Calculated properties

| crystal | system | functional | remark | result |
|---|---|---|---|---|
| bare Ru(0001) | tetrakis(dimethylamido)hafnium adsorbed on a full inhibitor layer of pivalic acid (bound by tBuCOOH → C5H9O2* + ½ H2; 3.8 per nm²), 1.57 nm² cell, gas at 10 Pa | transition-state theory on optB88-vdW//r²SCAN+rVV10 | not checked against measurements; with estimated vibrations | log10 of the equilibrium site occupancy (fraction of sites) by the intact molecule at 250 °C, neglecting reactions -7.7 |
| amorphous Al2O3 film surface with an areal OH density of 7.2/nm² | Mo(CO)6 adsorbed on a full inhibitor layer of HCOOH (bound by HCOOH + OH* → CHO2* + H2O; 4.5 per nm²), less one molecule per cell,, 1.11 nm² supercell, gas pressure 10 Pa | transition-state theory on rev-vdW-DF2//r²SCAN+rVV10 | not checked against measurements; one patch of a glass that a learned potential made; the slab has a lower form; with estimated vibrations | log10 of the equilibrium site occupancy (fraction of sites) by the intact molecule at 250 °C, neglecting reactions -8.7 |
| amorphous SiO2 film surface with an areal OH density of 4.1/nm² | MoO2Cl2 adsorbed on a full inhibitor layer of 2,2,6,6-tetramethyl-3,5-heptanedione (enol) (bound by Hthd + OH* → C11H19O2* + H2O; 1.4 per nm²), less one molecule per cell,, 1.45 nm² supercell, gas pressure 10 Pa | transition-state theory on r²SCAN+rVV10 | not checked against measurements; one patch of a glass that a learned potential made; the slab has a lower form; with estimated vibrations | log10 of the equilibrium site occupancy (fraction of sites) by the intact molecule at 400 °C, neglecting reactions -6.5 |
| W (110), bare | HfCl4 adsorbed on a full inhibitor layer of pentanenitrile (bound by BuCN → C5H8N* + ½ H2; 2.7 per nm²), less one molecule per cell,, 1.48 nm² supercell, gas pressure 10 Pa | transition-state theory on rev-vdW-DF2//r²SCAN+rVV10 | not checked against measurements; with estimated vibrations | log10 of the equilibrium site occupancy (fraction of sites) by the intact molecule at 250 °C, neglecting reactions 0.0 |
| amorphous Si3N4 with surface densities of 4.3 NH2 and 4.3 NH per nm² | Mo(CO)6 adsorbed on a full inhibitor layer of benzotriazole (bound by benzotriazole + NH2* → C6H4N3* + NH3; 3.4 per nm²), 1.16 nm² supercell, gas pressure 10 Pa | transition-state theory on HSE06-D3(BJ)//r²SCAN+rVV10 | not checked against measurements; one patch of a glass that a learned potential made; the slab has a lower form; with estimated vibrations | log10 of the equilibrium site occupancy (fraction of sites) by the intact molecule at 250 °C, neglecting reactions -6.6 |
| pristine TiN(100) | (benzene)(1,3-cyclohexadiene)ruthenium adsorbed on a full inhibitor layer of bis(dimethylamino)dimethylsilane (bound by SiMe2(NMe2)2 → SiC4H12N* + C2H6N*; 1.1 per nm²), 1.78 nm² supercell, gas pressure 10 Pa | transition-state theory on rev-vdW-DF2//r²SCAN+rVV10 | not checked against measurements; its electronic state is in doubt; with estimated vibrations | log10 of the equilibrium site occupancy (fraction of sites) by the intact molecule at 250 °C, neglecting reactions -8.9 |